DFT results

orthorhombic MgSiAsP in I2$_1$2$_1$2$_1$, #24 by Boltzmann equation in r2SCAN → ratio of coherence conductivity κ$_c$ to total lattice thermal conductivity κ$_L$ at 300 K (BTE with the r2SCAN functional) 0.62 %, anisotropy factor κ$_{lat}$(max)/κ$_{lat}$(min) at T = 300 K from the BTE with the r2SCAN meta-GGA 1.16, smallest principal value of the lattice thermal conductivity tensor at 300 K from the Boltzmann transport equation with r²SCAN 16.39 W/mK, mean relative spectral width of the phonon modes at 300 K from Boltzmann transport theory at the r²SCAN level 0.59 %, isotropic average of the lattice thermal conductivity tensor at 300 K (Boltzmann transport, r2SCAN meta-GGA) 17.63 W/mK
rhombohedral Ca$_3$GeN$_3$ in R$\bar{3}$, #148 by Boltzmann equation in r2SCAN → ratio of coherence conductivity κ$_c$ to total lattice thermal conductivity κ$_L$ at 300 K (BTE with the r2SCAN functional) 5.18 %, anisotropy factor κ$_{lat}$(max)/κ$_{lat}$(min) at T = 300 K from the BTE with the r2SCAN meta-GGA 1.11, lattice thermal conductivity along the least conductive direction at 300 K (r2SCAN) 6.43 W/mK, mean relative spectral width of the phonon modes at 300 K from Boltzmann transport theory at the r²SCAN level 1.61 %, isotropic average of the lattice thermal conductivity tensor at 300 K (Boltzmann transport, r2SCAN meta-GGA) 6.90 W/mK
CuVF6 in P-1 by Boltzmann equation in r2SCAN → ratio of coherence conductivity κ$_c$ to total lattice thermal conductivity κ$_L$ at 300 K (BTE with the r2SCAN functional) 9.24 %, mean fractional phonon linewidth ⟨Γ/ω⟩ at T = 300 K from r²SCAN 3.4 %
chalcopyrite BeGeAs$_2$ by Boltzmann equation in r2SCAN → ratio of coherence conductivity κ$_c$ to total lattice thermal conductivity κ$_L$ at 300 K (BTE with the r2SCAN functional) 0.00 %, anisotropy factor κ$_{lat}$(max)/κ$_{lat}$(min) at T = 300 K from the BTE with the r2SCAN meta-GGA 1.02, smallest principal value of the lattice thermal conductivity tensor at 300 K from the Boltzmann transport equation with r²SCAN 45.25 W/mK, mean fractional phonon linewidth ⟨Γ/ω⟩ at T = 300 K from r²SCAN 0.2 %, isotropic average of the lattice thermal conductivity at 300 K at the r2SCAN level 45.99 W/mK
Y2SiSe in I41/amd by Boltzmann equation in r2SCAN → ratio of coherence conductivity κ$_c$ to total lattice thermal conductivity κ$_L$ at 300 K (BTE with the r2SCAN functional) 1.36 %, mean relative spectral width of the phonon modes at 300 K from Boltzmann transport theory at the r²SCAN level 0.48 %
Mg2SiSe4 in Pnma by Boltzmann equation in r2SCAN → ratio of coherence conductivity κ$_c$ to total lattice thermal conductivity κ$_L$ at 300 K (BTE with the r2SCAN functional) 8.29 %, maximum-to-minimum directional phonon thermal conductivity ratio at 300 K from the r²SCAN functional 2.02, lattice thermal conductivity along the least conductive direction at 300 K (r2SCAN) 1.96 W/mK, mean fractional phonon linewidth ⟨Γ/ω⟩ at T = 300 K from r²SCAN 2.1 %, isotropic average of the lattice thermal conductivity tensor at 300 K (Boltzmann transport, r2SCAN meta-GGA) 2.82 W/mK
hexagonal Ba$_3$Sb$_2$P in P$\bar{6}$2m, #189 by Boltzmann equation in r2SCAN → ratio of coherence conductivity κ$_c$ to total lattice thermal conductivity κ$_L$ at 300 K (BTE with the r2SCAN functional) 6.53 %, anisotropy factor κ$_{lat}$(max)/κ$_{lat}$(min) at T = 300 K from the BTE with the r2SCAN meta-GGA 1.24, smallest principal value of the lattice thermal conductivity tensor at 300 K from the Boltzmann transport equation with r²SCAN 1.62 W/mK, mean relative spectral width of the phonon modes at 300 K from Boltzmann transport theory at the r²SCAN level 2.79 %, isotropic average of the lattice thermal conductivity tensor at 300 K (Boltzmann transport, r2SCAN meta-GGA) 1.75 W/mK
In3GaN4 in Cm by Boltzmann equation in r2SCAN → ratio of coherence conductivity κ$_c$ to total lattice thermal conductivity κ$_L$ at 300 K (BTE with the r2SCAN functional) 0.00 %, anisotropy factor κ$_{lat}$(max)/κ$_{lat}$(min) at T = 300 K from the BTE with the r2SCAN meta-GGA 1.20, smallest principal value of the lattice thermal conductivity tensor at 300 K from the Boltzmann transport equation with r²SCAN 52.48 W/mK, mean relative spectral width of the phonon modes at 300 K from Boltzmann transport theory at the r²SCAN level 0.30 %, isotropic average of the lattice thermal conductivity at 300 K at the r2SCAN level 57.3 W/mK
Bi2TiO5 in Cmc21 by Boltzmann equation in r2SCAN → ratio of coherence conductivity κ$_c$ to total lattice thermal conductivity κ$_L$ at 300 K (BTE with the r2SCAN functional) 35.28 %, anisotropy factor κ$_{lat}$(max)/κ$_{lat}$(min) at T = 300 K from the BTE with the r2SCAN meta-GGA 1.40, lattice thermal conductivity along the least conductive direction at 300 K (r2SCAN) 1.12 W/mK, mean relative spectral width of the phonon modes at 300 K from Boltzmann transport theory at the r²SCAN level 6.02 %, isotropic average of the lattice thermal conductivity tensor at 300 K (Boltzmann transport, r2SCAN meta-GGA) 1.34 W/mK
trigonal La$_2$SeS$_2$ in P$\bar{3}$m1, #164 by Boltzmann equation in r2SCAN → ratio of coherence conductivity κ$_c$ to total lattice thermal conductivity κ$_L$ at 300 K (BTE with the r2SCAN functional) 3.22 %, maximum-to-minimum directional phonon thermal conductivity ratio at 300 K from the r²SCAN functional 1.09, lattice thermal conductivity along the least conductive direction at 300 K (r2SCAN) 2.63 W/mK, mean fractional phonon linewidth ⟨Γ/ω⟩ at T = 300 K from r²SCAN 2.2 %, isotropic average of the lattice thermal conductivity tensor at 300 K (Boltzmann transport, r2SCAN meta-GGA) 2.71 W/mK
rhombohedral Ca$_2$Hf$_7$O$_{16}$ in R$\bar{3}$, #148 by Boltzmann equation in r2SCAN → ratio of coherence conductivity κ$_c$ to total lattice thermal conductivity κ$_L$ at 300 K (BTE with the r2SCAN functional) 13.30 %, anisotropy factor κ$_{lat}$(max)/κ$_{lat}$(min) at T = 300 K from the BTE with the r2SCAN meta-GGA 1.01, smallest principal value of the lattice thermal conductivity tensor at 300 K from the Boltzmann transport equation with r²SCAN 4.74 W/mK, mean relative spectral width of the phonon modes at 300 K from Boltzmann transport theory at the r²SCAN level 2.67 %, isotropic average of the lattice thermal conductivity at 300 K at the r2SCAN level 4.75 W/mK
monoclinic CaLa$_2$PtO$_6$ in P2$_1$/c, #14 by Boltzmann equation in r2SCAN → ratio of coherence conductivity κ$_c$ to total lattice thermal conductivity κ$_L$ at 300 K (BTE with the r2SCAN functional) 10.24 %, anisotropy factor κ$_{lat}$(max)/κ$_{lat}$(min) at T = 300 K from the BTE with the r2SCAN meta-GGA 1.08, smallest principal value of the lattice thermal conductivity tensor at 300 K from the Boltzmann transport equation with r²SCAN 3.26 W/mK, mean fractional phonon linewidth ⟨Γ/ω⟩ at T = 300 K from r²SCAN 2.6 %, isotropic average of the lattice thermal conductivity at 300 K at the r2SCAN level 3.39 W/mK
MgHgO2 in R-3m by Boltzmann equation in r2SCAN → ratio of coherence conductivity κ$_c$ to total lattice thermal conductivity κ$_L$ at 300 K (BTE with the r2SCAN functional) 0.98 %, maximum-to-minimum directional phonon thermal conductivity ratio at 300 K from the r²SCAN functional 1.6, lattice thermal conductivity along the least conductive direction at 300 K (r2SCAN) 18.07 W/mK, mean fractional phonon linewidth ⟨Γ/ω⟩ at T = 300 K from r²SCAN 2.0 %, isotropic average of the lattice thermal conductivity tensor at 300 K (Boltzmann transport, r2SCAN meta-GGA) 21.69 W/mK
LaSnSbO₆ in P312, no. 149 by Boltzmann equation in r2SCAN → ratio of coherence conductivity κ$_c$ to total lattice thermal conductivity κ$_L$ at 300 K (BTE with the r2SCAN functional) 2.16 %, anisotropy factor κ$_{lat}$(max)/κ$_{lat}$(min) at T = 300 K from the BTE with the r2SCAN meta-GGA 1.48, smallest principal value of the lattice thermal conductivity tensor at 300 K from the Boltzmann transport equation with r²SCAN 6.38 W/mK, mean relative spectral width of the phonon modes at 300 K from Boltzmann transport theory at the r²SCAN level 1.04 %, isotropic average of the lattice thermal conductivity at 300 K at the r2SCAN level 8.4 W/mK
Cd3ZnSe4 in P-43m by Boltzmann equation in r2SCAN → ratio of coherence conductivity κ$_c$ to total lattice thermal conductivity κ$_L$ at 300 K (BTE with the r2SCAN functional) 2.64 %, anisotropy factor κ$_{lat}$(max)/κ$_{lat}$(min) at T = 300 K from the BTE with the r2SCAN meta-GGA 1.00, smallest principal value of the lattice thermal conductivity tensor at 300 K from the Boltzmann transport equation with r²SCAN 5.75 W/mK, mean relative spectral width of the phonon modes at 300 K from Boltzmann transport theory at the r²SCAN level 2.35 %, isotropic average of the lattice thermal conductivity tensor at 300 K (Boltzmann transport, r2SCAN meta-GGA) 5.75 W/mK, r2SCAN orientationally averaged lattice thermal conductivity κ$_{lat}$ for 20 nm grains at 300 K 1.42 W/mK
trigonal Mg$_2$In$_2$Se$_5$ in P$\bar{3}$m1, #164 by Boltzmann equation in r2SCAN+rVV10 → ratio of coherence conductivity κ$_c$ to total lattice thermal conductivity κ$_L$ at 300 K (BTE with the r2SCAN functional) 4.00 %, mean relative spectral width of the phonon modes at 300 K from Boltzmann transport theory at the r²SCAN level 3.50 %